Calculated properties

## tetragonal ordered Sr0.5Ca0.5O in P-4m2, #115
PBEsol+D3 results
ΔE_mix vs. F-43m CaO and F-43m SrO: 10.89 meV per atom